Formula  Space group  Theory  Crystal density [g/cm^3]  observed
Ca2BN2Cl  #62  PBEsol  2.58  Ca2BN2Cl (orthorhombic): density 2.5 g/cm³ (from X-ray cell)
Li4SnS4  #23  PBEsol  2.53  Li4SnS4 (orthorhombic, Pnma): density 2.552 g/cm³ (X-ray density)